Computed values

F at the Σ5 (001) twist grain boundary in fcc Ir, substituting for Ir, 1.35 solute atoms per nm² by PBEsol + spin-orbit coupling + Landauer transport (remark: the same calculation in r2SCAN missed its lab check on pure metals' clean boundaries; may not be converged) -> specific resistance added to the clean boundary's 0.048 fΩ m², specific resistance 0.660 fΩ m², mean electron reflection probability 55.9 %, Landauer conductance per area 0.8476 ×10¹⁵ S/m²
Σ7 (321) symmetric tilt boundary about [-111] in CsCl-type NiAl with copper in place of aluminum, 3.26 solutes per nm² of boundary by r2SCAN + Landauer transport (remark: this method missed its lab check on pure metals' clean boundaries; may not be converged) -> specific resistance added to the clean boundary's 0.082 fΩ m², specific resistance 0.821 fΩ m², mean electron reflection probability 46.2 %, Landauer conductance per area 0.5623 ×10¹⁵ S/m²
Σ3 (112)[1-10] symmetric tilt grain boundary in L1₂ Al$_{3}$Sc with W at the Sc site, 1.22 solutes per nm² of boundary by PBEsol + Landauer transport (remark: the same calculation in r2SCAN missed its lab check on pure metals' clean boundaries; may not be converged) -> specific resistance added to the clean boundary's 0.25 fΩ m², specific resistance 1.99 fΩ m², mean electron reflection probability 52.9 %, Landauer conductance per area 0.2662 ×10¹⁵ S/m²